Calculated properties

Crystal, System, Method, Remark, Result
gaseous AsOBr2, name: dibromooxoarsenic, B2GP-PLYP-D3(BJ)//ωB97X-D3(BJ), not checked against measurements, vertical IP 10.33 eV; adiabatic ionization energy (AIE) including structural rearrangement of the cation 8.90 eV; EA_v 3.72 eV; electron affinity (adiabatic) 4.34 eV; first VDE of the corresponding monoanion 4.76 eV
gaseous AlH(OSiH3), name: hydrido(siloxo)aluminium, ωB97M-V//ωB97X-D3(BJ), not checked against measurements, vertical IP 7.81 eV; adiabatic ionization potential 6.87 eV; EA_v 0.97 eV; electron affinity (adiabatic) 1.41 eV; first VDE of the corresponding monoanion 1.89 eV
gaseous ScCl2, name: scandium dichloride, ωB97M-V//ωB97X-D3(BJ), not checked against measurements, vertical IP 7.77 eV; adiabatic ionization potential 7.17 eV; electron affinity (adiabatic) 1.57 eV
gaseous PtS2, name: platinum disulfide, r2SCAN-D4//ωB97X-D3(BJ), not checked against measurements, vertical IP 9.65 eV; EA_v 3.00 eV; electron affinity (adiabatic) 3.10 eV; first VDE of the corresponding monoanion 3.18 eV
gaseous Se(OH)(OEt), name: ethoxo(hydroxo)selenium, ωB97M-V//ωB97X-D3(BJ), not checked against measurements, vertical IP 8.81 eV; adiabatic ionization potential 8.32 eV; electron affinity (adiabatic) 0.71 eV
gaseous InMe(OH)2, name: dihydroxo(methyl)indium, PBE0-D3(BJ)//ωB97X-D3(BJ), not checked against measurements, vertical IP 10.29 eV; adiabatic ionization potential 9.31 eV; electron affinity (adiabatic) 0.78 eV; first VDE of the corresponding monoanion 1.69 eV
gaseous TiCpH3, name: (cyclopentadienyl)trihydridotitanium, CCSD(T)//ωB97X-D3(BJ), not checked against measurements, vertical IP 9.83 eV; adiabatic ionization energy (AIE) including structural rearrangement of the cation 6.86 eV; EA_v 0.68 eV; electron affinity (adiabatic) 1.08 eV; first VDE of the corresponding monoanion 1.32 eV
gaseous InMe(OH2), name: aqua(methyl)indium, PBE0-D3(BJ)//ωB97X-D3(BJ), not checked against measurements, vertical IP 7.00 eV; adiabatic ionization potential 6.68 eV; adiabatic EA (anion relaxes to weakly associated fragments) 0.34 eV; negative-ion vertical detachment energy (ion made up of loosely held fragments) 0.53 eV
gaseous B(NMe3), name: (trimethylamine)boron, r2SCAN-D4//ωB97X-D3(BJ), not checked against measurements, vertical IP 5.65 eV; adiabatic ionization potential 5.45 eV
gaseous PH(NMe2), name: (dimethylamido)hydridophosphorus, B2GP-PLYP-D3(BJ)//ωB97X-D3(BJ), not checked against measurements, vertical IP 6.75 eV; adiabatic ionization potential 6.64 eV; EA_v 0.04 eV; electron affinity (adiabatic) 0.64 eV; first VDE of the corresponding monoanion 1.06 eV
gaseous PtF3, name: platinum trifluoride, B2GP-PLYP-D3(BJ)//ωB97X-D3(BJ), not checked against measurements, vertical IP 11.82 eV; EA_v 3.58 eV; electron affinity (adiabatic) 3.87 eV; first VDE of the corresponding monoanion 4.22 eV
gaseous Sr(allyl), name: (allyl)strontium, PBE0-D3(BJ)//ωB97X-D3(BJ), not checked against measurements, vertical IP 5.03 eV; adiabatic ionization potential 4.97 eV; EA_v 0.70 eV; electron affinity (adiabatic) 0.78 eV; first VDE of the corresponding monoanion 0.81 eV
gaseous Au(PH3), name: (phosphine)gold, PBE0-D3(BJ)//ωB97X-D3(BJ), not checked against measurements, vertical IP 6.70 eV; adiabatic ionization potential 6.56 eV; EA_v 0.72 eV; electron affinity (adiabatic) 1.39 eV; first VDE of the corresponding monoanion 2.13 eV
gaseous Sb(CF3)Cl2, name: dichloro(trifluoromethyl)antimony, PBE0-D3(BJ)//ωB97X-D3(BJ), not checked against measurements, vertical IP 10.23 eV; adiabatic ionization potential 9.69 eV; EA_v 0.65 eV; electron affinity (adiabatic) 1.99 eV; first VDE of the corresponding monoanion 3.64 eV
gaseous Al(NCO)2, name: bis(isocyanato)aluminium, ωB97M-V//ωB97X-D3(BJ), not checked against measurements, vertical IP 8.56 eV; adiabatic ionization potential 7.45 eV; EA_v 1.88 eV; electron affinity (adiabatic) 2.47 eV; first VDE of the corresponding monoanion 2.99 eV
gaseous Zr(NMe2)(OH)2, name: (dimethylamido)dihydroxozirconium, PBE0-D3(BJ)//ωB97X-D3(BJ), not checked against measurements, vertical IP 5.98 eV; adiabatic ionization potential 5.86 eV; EA_v 0.03 eV
gaseous FeCpEt(CO), name: carbonyl(cyclopentadienyl)(ethyl)iron, PBE0-D3(BJ)//ωB97X-D3(BJ), not checked against measurements; a ground state's spin is unsure, vertical IP 6.77 eV; adiabatic ionization potential 6.62 eV
gaseous Nb(SH), name: (sulfanyl)niobium, r2SCAN-D4//ωB97X-D3(BJ), not checked against measurements, vertical IP 7.15 eV; adiabatic ionization potential 7.13 eV; EA_v 0.67 eV
gaseous SeEtF, name: ethylfluoroselenium, PBE0-D3(BJ)//ωB97X-D3(BJ), not checked against measurements, vertical IP 8.84 eV; adiabatic ionization potential 8.72 eV; electron affinity (adiabatic) 0.90 eV; first VDE of the corresponding monoanion 2.45 eV
gaseous ZnEt(CF3), name: ethyl(trifluoromethyl)zinc, ωB97M-V//ωB97X-D3(BJ), -, vertical IP 9.93 eV
gaseous GaF2, name: gallium difluoride, CCSD(T)//ωB97X-D3(BJ), not checked against measurements, vertical IP 10.44 eV; adiabatic ionization potential 9.23 eV; EA_v 2.50 eV; electron affinity (adiabatic) 2.90 eV; first VDE of the corresponding monoanion 3.39 eV
gaseous B(OEt)2, name: diethoxoboron, CCSD(T)//ωB97X-D3(BJ), not checked against measurements, vertical IP 7.78 eV; adiabatic ionization potential 5.74 eV; EA_v 0.07 eV; electron affinity (adiabatic) 0.55 eV; first VDE of the corresponding monoanion 0.90 eV
gaseous Si(SiH3)Cl2, name: dichloro(silyl)silicon, r2SCAN-D4//ωB97X-D3(BJ), not checked against measurements, vertical IP 8.29 eV; EA_v 1.47 eV; electron affinity (adiabatic) 2.28 eV; first VDE of the corresponding monoanion 2.87 eV
gaseous BMe2(NHMe), name: dimethyl(methylamino)borane, B2GP-PLYP-D3(BJ)//ωB97X-D3(BJ), -, vertical IP 9.56 eV